Computed values

Q: What does r2SCAN with semicore states give for a Ga atom (bonded to 5 O at 1.84 to 2.02 Å) in glassy InGaZnO₄ (defect-free, quenched sample 4) (remark: such values missed their lab check; a learned potential made the glass)?
A: The nuclear quadrupole coupling constant C_Q of ⁷¹Ga is -16.4 MHz.